DFT results

MACE-MPA-0 (machine-learned potential) gives Nb2PtAl3 in R-3m an elastic constant C44 of 84.26 GPa, a Poisson's ratio νH in the Hill approximation of 0.263, an isotropic aggregate VP of 5.734 km/s, a polycrystalline transverse sound velocity of 3.253 km/s and a Debye temperature derived from elastic moduli of 429.9 K.

r²SCAN gives Ta2Zr2S6TeSe in Cm a density of states N(E) averaged over approximately EF ± 0.4 eV of 0.407 states/eV per atom.

GGA-PBEsol gives CdZn2S3 in P3m1 a V/N of 21.0 Å^3/atom.

PET-MAD-S 1.6 (machine-learned potential) gives ordered Hf0.75Zr0.25O2 in Amm2 a V/N of 11.2 Å^3/atom.

PBEsol+DMFT gives PtRhNiAl3 in P4mm a long-time d-shell moment in the paramagnet (maximum over sites) of 0.056 μB, a largest instantaneous d-electron local moment of 1.109 μB and a quasiparticle mass enhancement of 1.073.

AM05 gives FeCu3F7 in Cmmm (remark: doubtful: the cells may be in different spin or electronic states, so their differences needn't come from the stated change) a density of states N(E) averaged over approximately EF ± 0.4 eV of 0.971 states/eV per atom, a spin polarization around the Fermi energy of -28.77 % and a maximum local spin moment of 4.013 μB.

r2SCAN+rVV10 gives ZrSnSe2Te2 in P-3m1 a ρ_calc of 5.933 g/cc, a ⟨dNN⟩ of 2.788 Å, a lattice parameter a of 3.934 Å, a c lattice constant of 26.03 Å and a mean Sn-site bond distance (CN = 6) of 2.831 Å.

rev-vdW-DF2 gives Cu2SnGeO6 in Pmm2 (-1% biaxial strain in the (001) plane) a V/N of 12.1 Å^3/atom.